Calculated properties

formula, space group, case, method, average volume per atom [A^3/atom]
Ge3Si3N8, P-6, -, PET-OMAD-S (machine-learned potential), 11.4
AlAs4GaIn2, "Pmm2, orthorhombic", (010) in-plane biaxial strain of +2.4%, CHGNet 0.3.0 (machine-learned potential), 26.9
γ-indium(II) selenide, -, -, PBE+D4, 29.5
Mn3Ni3Sn2, "Pm, monoclinic", uniaxially strained by -2.4% along [100], MACE-MPA-0 (machine-learned potential), 14.1